r2SCAN gives Al on B's site next to B on N's site in h-BN (P63/mmc) (at the measured lattice, charge +2) a q_Bader(B) for one atom 1.1 Å from the defect center of 1.51 e, a mean Bader charge per atom for 2 N atoms lying 1.7 Å from the defect center of -2.25 e, a q_Bader(B) for one atom 2.0 Å from the defect center of 1.41 e, a q_Bader(B) for one atom 2.2 Å from the defect center of 1.00 e, a q_Bader(B) for one atom 2.6 Å from the defect center of 2.22 e and a q_Bader(N) for one atom 2.6 Å from the defect center of -2.23 e.

r2SCAN gives interstitially incorporated B in amorphous Ni60Nb40 (relaxed from the largest voids, mean over sites) (remark: a learned potential made the glass) a Bader charge of B at the transition state of the easiest hop of -0.62 e, a volume of the Bader basin of B at the easiest hop's saddle of 9.3 Å3, a magnetic moment of B at the saddle point of the lowest-barrier hop of 0 Bohr magnetons and a shortest interatomic distance to B at the saddle point of the minimum-barrier jump of 1.96 Å.

r2SCAN on r2SCAN+rVV10 geometries predicts that a B atom (in BCl2; bonded to 2 Cl, and to C of the surface) of reacted BCl3 (split into BCl2 (on C and Si) and Cl (on Si)) on bare 4H-SiC(11-20) (coverage 0.93 per nm²) (remark: other products may be lower; less sure, as electrons probably drifted into a level that the hole pulls down) has a Bader charge on B in the core-hole state, including the charge of the hole of 0.32 e and a number of electrons gained by the adsorbate on core-hole formation from Bader analysis, which overestimates the charge transfer of 1.54.

r2SCAN on r2SCAN+rVV10 geometries gives a B atom (bonded to 3 C, and to O of the surface) of intact adsorbed BMe3 on HfO2(-111) (monoclinic, hydroxylated, 2.3 terminal OH nm⁻² + 2.3 bridging OH nm⁻²) (coverage 0.76 per nm²) a ground-state QTAIM charge of B of 2.03 e, a Bader charge on B in the core-hole state, including the charge of the hole of 0.43 e and a number of electrons gained by the adsorbate on core-hole formation from Bader analysis, which overestimates the charge transfer of 0.34.

r2SCAN predicts that B(i) in Ti5Si3 (pentatitanium trisilicide) (No. 193) (most stable site, B next to 6 Ti) has a q_Bader(B) of -1.78 e and a volume of the B atom's Bader basin of 14.5 Å3.

r2SCAN on r2SCAN+rVV10 geometries predicts that a B atom (bonded to 3 Cl, and to N of the surface) of intact adsorbed BCl3 on beta-Si3N4 (10-10) (clean surface) (coverage 0.76 per nm²) (remark: at best metastable, as a reacted form is lower; a bond of the surface opens) has a ground-state QTAIM charge of B of 2.05 e.

r2SCAN on r2SCAN+rVV10 geometries gives a B atom (bonded to 3 F, and to O of the surface) of intact adsorbed BF3 on pristine (-111) facet of m-ZrO2 (coverage 0.75 per nm²) a ground-state QTAIM charge of B of 2.45 e, a Bader charge on B in the core-hole state, including the charge of the hole of 2.29 e and a number of electrons gained by the adsorbate on core-hole formation from Bader analysis, which overestimates the charge transfer of 0.49.